First-principles data

Crystal	System	Theory	Remark	Result
gas-phase reaction AlH2(OiPr) → AlH + iPrOH	-	PBE0-D3(BJ)	not checked against measurements	reaction enthalpy at 298 K 250.6 kJ/mol; reaction entropy at 298 K and 1 bar 141 J/(mol K)
gas-phase reaction MoOF4 + Si(NH2)(OSiH3)3 → MoO(NH2)F3 + SiF(OSiH3)3	second reactant: a molecular model of an amino group on oxide; surface modeled: silicon oxynitride	ωB97M-V//ωB97X-D3(BJ)	not checked against measurements	reaction enthalpy at 298 K -31.5 kJ/mol; Gibbs energy of reaction at 100 °C and 1 bar -33.1 kJ/mol; Gibbs energy of reaction at 200 °C and 1 bar -33.2 kJ/mol; Gibbs energy of reaction at 300 °C and 1 bar -33.4 kJ/mol; Gibbs energy of reaction at 400 °C and 1 bar -33.4 kJ/mol
gas-phase reaction PF3 + NH3 → PF2(NH2) + HF	-	ωB97M(2)//PBE0-D3(BJ)	not checked against measurements	reaction enthalpy at 298 K 49.2 kJ/mol
the gas-phase reaction BH2(OEt) → BH3 + MeCHO	-	r2SCAN-D4//PBE0-D3(BJ)	not checked against measurements	reaction enthalpy at 298 K 221.0 kJ/mol
gas-phase reaction Si3H8 → Si2H6 + SiH2	-	rev-vdW-DF2//PBE0-D3(BJ)	not checked against measurements	reaction enthalpy at 298 K 229.1 kJ/mol
the gas-phase reaction SiI3N(C(CH3)(NCH(CH3)2))(CH(CH3)2) → SiI3NHCH(CH3)2 + CH3CH(CH3)NCCH2	-	r2SCAN+rVV10//PBE0-D3(BJ)	not checked against measurements	reaction enthalpy at 298 K 143.3 kJ/mol
the gas-phase reaction cyclo[CH(CH2CH3)CH2CH2CH2CH2] → cyclo[C(CH2CH3)CH2CH2CH2CH] + H2	-	CCSD(T)//PBE0-D3(BJ)	not checked against measurements	reaction enthalpy at 298 K 104.3 kJ/mol
gas-phase reaction AlH2(CH3CH(CH3)O) → AlH2(CH3CHO) + CH3	-	ωB97M(2)//PBE0-D3(BJ)	not checked against measurements	reaction enthalpy at 298 K 366.2 kJ/mol